Q: What does harmonic transition-state theory on rev-vdW-DF2 give for the elementary step CH2NH* + * → CH2N* + H* on Ru(0001) (remark: this method missed its lab check on barriers)?
A: The log10 of the forward rate constant in s⁻¹ (200 °C) is 6.9, the log10 of the forward rate constant in s⁻¹ (300 °C) is 8.0, the log10 of the forward rate constant in s⁻¹ (400 °C) is 8.8, the log10 of the backward rate constant in s⁻¹ (300 °C, per site at unit coverages) is 1.1 and the log10 of the reaction probability per collision from the gas (300 °C) is 0.0.